Computed values

When GaAl2Te3 (space group C2/m) is calculated with r2SCAN+D3(BJ), the computed electronic band gap is 1.7 eV.
When the (001) surface of Cu2HfSSe2 (space group C2/m) (6.6 Å film) is calculated with r2SCAN, the ionization energy is 4.5 eV.
When Sc5Ir4In (space group P4/mmm) is calculated with r2SCAN, the average volume per atom is 18 Å³ per atom.
We ran PBEsol on a neutral Br vacancy in a sheet of Cu2SnBr6 (36-atom cell, from the pure elements) and found that its E_form is 1.4 eV.